Simulation summary

1. TaZrMo$_2$P$_4$ (Pmm2, #25): DFT (PBEsol) min. optical phonon freq. at Γ (imag. as negative) 114.4 cm^-1, λ$_e$-ph 0.247, electron mean free path at 300 K 8.448 nm
2. CdSiBr6 (R-3): DFT (PBEsol) heat of formation -0.77 eV atom⁻¹